A Ga atom (bonded to 4 O at 1.83 to 1.87 Å) (the higher in coupling of 2 such) in amorphous Ga-Zn oxide (Ga:Zn = 5:1) (defect-free, quenched sample 8) was studied in HSE06 on r²SCAN geometries (remark: such values missed their lab check; a learned potential made the glass), where its ⁷¹Ga quadrupole coupling constant (C_Q) equals 20.1 MHz.